When NaCl-type yttrium monosulfide is calculated with vdW-DF-cx, the electronic density of states near the Fermi level (within about 0.2 eV) is 0.457 states/eV per atom and the Fermi velocity averaged over the Fermi surface is 8.674 10⁵ m/s.